Relaxed structures from a DFT study of one H2O molecule on free-standing monolayer h-BN with a four-atom hole (one N and its three neighbours) whose 6 rim atoms each carry one H

They can include metastable forms, forms that only their symmetry keeps from distorting, and reference structures, such as a clean host or a free molecule. Many lattices were held, and may come from another functional. Learned potentials proposed many of the starting structures, and made any amorphous part.

A sheet (33 B, 8 H, 35 N and 1 O atoms), relaxed in r2SCAN+rVV10:
77
Lattice="14.9898 0 0 -7.4949 12.9816 0 0 0 14" pbc="T T F"
H 1.268 1.325 5.093
N 1.257 2.302 5.342
H 13.722 1.249 5.499
B 0.001 2.95 5.566
N -1.246 2.244 5.673
B 2.512 2.918 5.686
N 0.004 4.365 5.822
N 3.741 2.171 5.887
N 2.511 4.353 5.855
B 1.26 5.074 5.876
N 5.01 0.005 6.019
B 6.256 0.727 6.029
B 4.998 2.891 5.99
B 12.498 2.887 6.011
N 5.005 4.336 6.047
B -1.248 5.063 5.983
B 3.757 5.061 6.014
N 1.256 6.506 5.996
B 0.004 7.221 6.04
N 7.505 0.005 6.068
B 3.758 0.73 6.063
N 6.252 2.171 6.056
B 7.504 2.889 6.149
N -2.492 4.332 6.069
N -1.246 6.5 6.063
N 3.754 6.498 6.127
B 2.504 7.219 6.098
N 0.003 8.659 6.076
B -1.245 9.379 6.099
B 1.251 9.379 6.129
N -1.237 10.82 6.074
N 1.25 10.819 6.145
B -2.482 11.542 6.094
B 0.008 11.543 6.084
B 8.752 0.723 6.169
N 8.757 2.166 6.195
B 10.014 2.879 6.229
N 7.502 4.331 6.207
N 10.004 4.326 6.226
B 6.252 5.054 6.191
B 11.251 5.051 6.193
N -3.741 6.492 6.239
B -2.494 7.215 6.159
N -2.491 8.653 6.158
N 2.497 8.654 6.183
B -3.739 9.371 6.232
N -3.716 10.808 6.188
H 7.957 11.319 6.248
N 11.274 2.151 6.264
B 8.751 5.052 6.262
N 6.249 6.494 6.325
N 8.747 6.496 6.348
B 4.997 7.213 6.296
B 10 7.214 6.331
N -6.175 10.801 6.348
B -4.953 11.531 6.285
B 2.49 11.536 6.301
N -4.923 12.955 6.311
N 2.496 12.98 6.296
B 7.495 7.223 6.428
N -4.989 8.653 6.362
B 3.734 9.365 6.378
B 8.747 9.378 6.449
B 11.234 0.713 6.494
N 4.983 8.643 6.46
N 3.714 10.8 6.474
H 1.736 0.44 6.631
N 7.488 8.666 6.597
B 6.212 9.352 6.755
B 4.905 11.499 6.883
N 4.874 12.931 6.927
N 6.078 10.723 7.172
H 13.192 0.413 7.282
H 6.86 11.196 7.599
H -0.078 1.675 7.665
O 0.108 0.79 8.014
H 0.454 0.917 8.907

A sheet (33 B, 8 H, 35 N and 1 O atoms), relaxed in r2SCAN+rVV10:
77
Lattice="14.9898 0 0 -7.4949 12.9816 0 0 0 14" pbc="T T F"
H 1.274 1.322 5.092
N 1.264 2.295 5.356
H 13.73 1.24 5.51
B 0.008 2.94 5.587
N -1.239 2.236 5.684
B 2.52 2.908 5.702
N 3.75 2.159 5.897
N 2.519 4.341 5.884
N 0.012 4.354 5.857
B 1.268 5.062 5.913
B 6.265 0.714 6.05
B 5.006 2.879 6.007
B 12.507 2.876 6.032
B 3.766 5.049 6.045
B -1.239 5.051 6.02
N 1.264 6.493 6.041
N -2.477 12.974 6.036
B 3.766 0.717 6.071
N 6.26 2.159 6.073
N -2.483 4.321 6.1
N 5.013 4.323 6.072
N -1.237 6.487 6.106
B 0.012 7.208 6.086
B 2.513 7.206 6.143
N 0.012 8.647 6.122
B -1.236 9.366 6.139
N -1.229 10.808 6.108
B -2.474 11.53 6.118
B 0.016 11.531 6.117
N 0.019 12.974 6.096
B 8.761 0.71 6.196
N 8.765 2.154 6.218
B 7.512 2.876 6.17
N 7.511 4.319 6.231
B 6.261 5.042 6.218
B 11.259 5.038 6.224
N 3.762 6.485 6.166
B -2.485 7.202 6.199
N -2.482 8.64 6.196
N 2.505 8.641 6.231
B 1.26 9.366 6.175
N -3.708 10.795 6.211
N 1.259 10.807 6.185
N 11.282 2.139 6.284
B 10.023 2.867 6.252
N 10.012 4.313 6.253
B 8.76 5.039 6.29
N -3.732 6.479 6.276
B 5.006 7.2 6.334
B -3.73 9.358 6.264
H 7.965 11.304 6.255
B -4.946 11.517 6.297
B 2.498 11.524 6.337
N -4.917 12.942 6.309
N 2.505 12.968 6.326
N 6.258 6.481 6.357
N 8.755 6.483 6.379
B 10.008 7.201 6.364
N -4.981 8.641 6.393
B 3.743 9.353 6.42
N -6.168 10.788 6.361
B 11.244 0.701 6.517
B 7.503 7.21 6.46
N 4.992 8.631 6.5
B 8.755 9.365 6.474
N 3.723 10.788 6.513
H 1.738 0.428 6.617
N 7.497 8.653 6.627
B 6.221 9.34 6.788
B 4.916 11.489 6.912
N 4.886 12.921 6.947
N 6.09 10.714 7.199
H 13.207 0.406 7.294
H 6.875 11.188 7.616
H -0.018 1.673 7.73
O 0.125 0.764 8.034
H 0.529 0.83 8.908

A sheet (33 B, 8 H, 35 N and 1 O atoms), relaxed in r2SCAN+rVV10:
77
Lattice="14.9898 0 0 -7.4949 12.9816 0 0 0 14" pbc="T T F"
H 6.872 12.143 5.1
O 6.846 12.502 5.995
H 1.203 1.45 6.383
H 5.99 12.242 6.371
H 13.708 1.356 6.703
N 1.222 2.362 6.813
N -1.292 2.301 7.059
B -0.036 2.99 7.104
B 2.476 2.93 7.232
N 3.708 2.167 7.389
H 7.956 11.259 7.355
B 3.72 0.72 7.535
B 12.469 2.9 7.492
N 2.475 4.347 7.532
N -0.027 4.369 7.515
N 6.217 2.162 7.639
B 4.961 2.882 7.56
B 1.226 5.069 7.615
N -4.973 12.931 7.631
N -2.52 12.979 7.627
H 1.644 0.432 7.727
B 6.221 0.718 7.659
N 11.243 2.145 7.721
B 7.469 2.88 7.725
N 4.97 4.326 7.668
N 12.466 4.333 7.691
B -1.277 5.061 7.691
B 3.721 5.05 7.698
N -6.212 10.769 7.681
B -4.994 11.508 7.701
B 8.72 0.716 7.796
N 8.725 2.158 7.76
B 9.982 2.873 7.757
N 7.469 4.322 7.783
N 9.971 4.318 7.793
B 6.218 5.043 7.801
B 8.719 5.042 7.843
B 11.219 5.044 7.821
N 1.222 6.495 7.813
N -3.749 10.798 7.803
N -1.271 10.816 7.839
B -2.516 11.537 7.76
B -0.026 11.537 7.837
N -0.024 12.978 7.752
N -1.276 6.492 7.851
N 3.718 6.484 7.871
N 6.216 6.482 7.948
N 8.714 6.485 7.94
N 11.217 6.482 7.927
B -2.524 7.206 7.913
B -0.028 7.212 7.868
B 2.469 7.206 7.9
N -2.521 8.646 7.924
N -0.029 8.652 7.924
B -3.768 9.363 7.902
B -1.276 9.373 7.9
B 8.716 9.365 7.933
N 1.217 10.814 7.936
N 2.471 12.976 7.92
B 11.218 0.717 7.975
B 4.964 7.2 7.985
B 7.464 7.211 8.007
B 9.967 7.203 7.968
N 2.462 8.644 8.004
N 9.97 8.643 7.979
B 1.217 9.371 7.959
B 2.46 11.533 8.012
N 4.955 8.634 8.145
N 7.459 8.659 8.112
B 3.704 9.357 8.123
N 3.69 10.799 8.175
B 6.198 9.35 8.313
N 4.904 12.941 8.313
B 4.915 11.508 8.428
H 13.248 0.477 8.49
N 6.104 10.745 8.654
H 6.956 11.225 8.9

A sheet (33 B, 8 H, 35 N and 1 O atoms), relaxed in r2SCAN+rVV10:
77
Lattice="14.9898 0 0 -7.4949 12.9816 0 0 0 14" pbc="T T F"
H 6.98 12.157 5.092
O 6.871 12.5 5.988
H 6.008 12.185 6.299
H 1.233 1.454 6.388
H 13.738 1.354 6.728
N 1.252 2.367 6.816
N -1.26 2.302 7.077
B -0.006 2.993 7.112
B 2.508 2.937 7.229
N 3.741 2.174 7.381
H 7.984 11.269 7.367
B 3.753 0.727 7.523
B 12.501 2.904 7.509
N 0.005 4.374 7.518
N 2.508 4.354 7.529
N 5.008 0.003 7.608
B 6.254 0.724 7.646
N 6.249 2.168 7.634
B 4.994 2.889 7.555
B 1.258 5.074 7.613
N -4.94 12.937 7.621
N 7.504 0.003 7.74
H 1.679 0.439 7.729
N 11.275 2.152 7.74
B 7.502 2.886 7.728
N -2.492 4.339 7.701
N 5.002 4.332 7.666
B -1.245 5.067 7.693
B 3.753 5.057 7.695
N -6.181 10.777 7.677
B -4.961 11.515 7.69
B -2.483 11.543 7.737
B 8.752 0.722 7.796
N 8.757 2.164 7.767
B 10.015 2.879 7.77
N 7.501 4.328 7.788
N 10.003 4.324 7.803
B 6.25 5.049 7.803
B 8.751 5.048 7.849
B 11.252 5.05 7.827
N -1.244 6.499 7.845
N 1.255 6.501 7.806
N -3.717 10.804 7.782
N -1.238 10.822 7.816
B 0.006 11.543 7.819
N 9.998 0.001 7.925
N -3.741 6.489 7.924
N 3.751 6.49 7.866
N 8.747 6.492 7.941
B -2.492 7.213 7.904
B 0.005 7.218 7.858
B 2.502 7.213 7.893
N -2.488 8.652 7.906
N 0.004 8.658 7.907
B -3.736 9.37 7.885
B -1.244 9.38 7.88
B 1.25 9.377 7.944
B 8.748 9.372 7.928
N 1.249 10.82 7.92
B 11.249 0.724 7.992
N 6.249 6.488 7.951
B 4.996 7.206 7.983
B 7.496 7.217 8.008
B 10 7.21 7.962
N -4.988 8.65 7.966
N 2.495 8.65 7.994
B 2.492 11.54 8.007
N 4.987 8.64 8.142
N 7.491 8.666 8.111
B 3.736 9.363 8.117
N 3.722 10.805 8.172
B 6.23 9.356 8.312
N 4.932 12.948 8.336
B 4.946 11.515 8.433
H 13.278 0.482 8.509
N 6.135 10.751 8.656
H 6.985 11.23 8.908
